DFT results

crystal  space group  method  remark  result
Ca1 Cu1 Y1 Zn1  F-43m, cubic  PBEsol  without LO-TO splitting  ω_max(Γ) 205 1/cm
Al4C2SSe  I-4  LDA  -  reciprocal of the direction-averaged inverse hole effective mass 0.439 m_0